With r²SCAN+rVV10 with HSE06 band edges, we obtain for a Se$_\text{As}$ center in Mg$_2$SrAs$_2$ (#164) (remark: further charges may be stable) a charge-state transition level (+/0) referenced to the VBM of 1.92 eV and a charge-state transition level (+/0) under the CBM of 0.03 eV.